First-principles data

r²SCAN+U run on Cu4SiO6 (space group I-42d) finished: atomic volume = 11 Å³/atom
r²SCAN+U run on YFeInO4 (space group Cm, monoclinic) finished: rigidity modulus = 44 GPa, E = 119 GPa
DFT (r2SCAN) run on Zr2RuO6 (space group P2_1/c, monoclinic) finished: formation energy per atom = -2.8 eV per atom
r²SCAN+U run on CoGaNbO6 (space group P312, trigonal) finished: formation energy per atom = -2.0 eV per atom
derived from the RPA on the spins' coupling (on r²SCAN+U's orbitals) run on AgMn2InTe4 (space group I-42m, tetragonal) finished: EFM − E_AFM for the lowest antiparallel configuration (RPA) = 27 meV per magnetic atom
DFT (r2SCAN) run on LuScCr4Si4 (space group P4/mmm, tetragonal) finished: magnetic moment per atom = 0.0 Bohr magnetons per atom
DFT (r2SCAN) run on CsNa2Sc2TiSe6 (space group P-3m1, trigonal) finished: atomic volume = 24 Å³/atom
HSEsol run on RbK2Na6Sb3 (space group P-3m1, trigonal) finished: calculated energy gap = 1.4 eV
HSE06 with spin-orbit coupling run on Hg2GeSiAs4 (space group I-4) finished: HSE06 band gap reduction due to spin-orbit coupling = 0.08 eV
HSE06+D3 run on MgV2Se4 (space group C2/c, monoclinic) finished: formation energy per atom = -1.2 eV per atom
DFT (r2SCAN) run on (0001)-oriented RbPaN2 surface (space group R-3m, rhombohedral) (remark: may be polar) finished: surface energy = 1.3 J m-2
r²SCAN+rVV10 run on chromium(II) telluride (space group P4/nmm, tetragonal) finished: magnetic moment per atom = 0.0 Bohr magnetons per atom [experiment: CrTe (P63/mmc): saturation moment per atom = 1.25 μB (0 K)]
DFT-PBEsol run on Ti3CoOs (space group I4mm) finished: atomic volume = 14 Å³/atom
r²SCAN+rVV10 run on Cd2Sc2O5 (space group Pbam, orthorhombic) finished: magnetic moment per atom = 0.0 Bohr magnetons per atom
hybrid DFT (HSE06) run on SrY2Te4 (space group Pnma, orthorhombic) finished: calculated energy gap = 1.4 eV
DFT (r2SCAN) run on (30-32)-oriented HoPtAu surface (space group P-62m, hexagonal) finished: E_vac − EF = 3.8 eV